{"formula": "amorphous HfO2 with 6.7 OH per nm²", "case": "diethylzinc adsorbed on a full inhibitor layer of aniline (bound by aniline + OH* → C6H6N* + H2O; 4.2 per nm²), 1.19 nm² cell, gas at 10 Pa", "xc": "transition-state theory on HSE06-D3(BJ)//r2SCAN+rVV10", "remark": "not checked against measurements; one patch of a glass that a learned potential made; with estimated vibrations", "log10 of the equilibrium fractional coverage by the intact molecule, ignoring reactions (250 °C)": -7.8}
{"formula": "bare W(110) surface", "case": "tetrakis(dimethylamido)hafnium adsorbed on a full inhibitor layer of CF3C2H4SH (bound by CF3C2H4SH → C3H4SF3* + ½ H2; 6.1 per nm²), less one molecule per cell,, 1.48 nm² cell, gas at 10 Pa", "xc": "transition-state theory on r2SCAN+rVV10", "remark": "not checked against measurements; the reference layer relaxed to a lower form; with estimated vibrations", "log10 of the equilibrium fractional coverage by the intact molecule, ignoring reactions (250 °C)": -10.0}
{"formula": "bare (100) face of TiN", "case": "reaction Y(MeCp)3 → Y(MeCp)2* + MeCp* (Y(MeCp)3 = tris(methylcyclopentadienyl)yttrium) at a full inhibitor layer of butanethiol (bound by BuSH → C4H9S* + ½ H2; 5.6 per nm²), 1.78 nm² cell, gas at 10 Pa", "xc": "transition-state theory on r2SCAN+rVV10", "remark": "not checked against measurements; a structure isn't fully relaxed; a surface atom is drawn up, over an unknown barrier; from a constrained structure, not a true saddle; its electronic state is in doubt; the final products' energy is unknown; the reference layer relaxed to a lower form; with estimated vibrations", "log10 of the net rate per site in s⁻¹, ignoring competing reactions (150 °C)": -93.1, "log10 of the net rate per site in s⁻¹, ignoring competing reactions (250 °C)": -75.8, "log10 of the net rate per site in s⁻¹, ignoring competing reactions (350 °C)": -64.0}
{"formula": "bare Cu(110) surface", "case": "reaction MoCl5 → MoCl4* + Cl*, 1.08 nm² cell", "xc": "r2SCAN+rVV10", "remark": "the saddle may be that of another motion", "Bader charge of the reacting Mo atom at the transition state [e]": 1.36, "Bader charge of the reacting Cl atom at the transition state [e]": -0.55}
{"formula": "α-cristobalite SiO2(101) slab terminated with OCH3 at 4.9 groups/nm²", "case": "reaction MoCl5 → MoCl4* + Cl* (opening one of the surface's Si-O bonds), 1.63 nm² cell, gas at 10 Pa", "xc": "transition-state theory on rev-vdW-DF2//r2SCAN+rVV10", "remark": "this method missed its lab check on sticking probabilities; a lower path may exist; the product can fall back, so it assumes a further step that takes 1 s; with estimated vibrations", "log10 of the net rate per site in s⁻¹, ignoring competing reactions (150 °C)": -30.9, "log10 of the net rate per site in s⁻¹, ignoring competing reactions (250 °C)": -27.7, "log10 of the net rate per site in s⁻¹, ignoring competing reactions (350 °C)": -25.7, "log10 of the net rate per site in s⁻¹, ignoring competing reactions (450 °C)": -24.2}
{"formula": "bare Ru(0001) surface", "case": "reaction HfCl4 → HfCl3* + Cl* at a full inhibitor layer of CF3C2H4SH (bound by CF3C2H4SH → C3H4SF3* + ½ H2; 5.7 per nm²), less one molecule per cell,, 1.57 nm² cell", "xc": "r2SCAN+rVV10", "remark": "the inhibitors move aside, over an unknown barrier; the reference layer relaxed to a lower form", "Bader charge of the reacting Hf atom at the transition state [e]": 2.18, "Bader charge of the reacting Cl atom at the transition state [e]": -0.56}